r²SCAN+D3(BJ) gives ordered CdSn<sub>0.5</sub>Si<sub>0.5</sub>O<sub>3</sub> [R3, No. 146] (remark: doubtful: it includes the strain energy of another functional's geometry) an energy of mixing ΔE<sub>mix</sub> (reference states: CdSnO<sub>3</sub> and CdSiO<sub>3</sub>, both in space group R32) of -17.68 meV per atom.